DFT results

## (101)-oriented alpha-cristobalite SiO2 with 4.9 Q3 Si-OH surface sites per nm², band of the bend of OH bonded to Hf (mixed with the torsion of OH bonded to Si; one mode per cell) at the reacting site after the step Hf-O-H* + ZrCl4 → Hf-O-ZrCl3* + HCl (earlier: HfCl4 binds at O-H and loses Cl as HCl, then H2O replaces the grafted group's Cl with OH, releasing HCl (three times)), slab model with a cell area of 1.6 nm²
r2SCAN+rVV10 results
remark: not checked against measurements; the product may have lower forms
surface-normal component of the infrared intensity per cell: 9.0 km/mol

## hydroxyl-covered (0001) face of alpha-Al2O3 with 15.3 bridged OH groups/nm², band of the C-C stretch of CH2 bonded to two C (mixed with the bend of CH bonded to two C and Ru; one mode per cell) at the reacting site after the step Ru(chd)(CO)3 → Ru(chd)(CO)2* + CO (chd = 1,3-cyclohexadiene), slab model with a cell area of 1.4 nm²
GGA-PBEsol results
remark: not checked against measurements; the product may have lower forms
surface-normal component of the infrared intensity per cell: 0.2 km/mol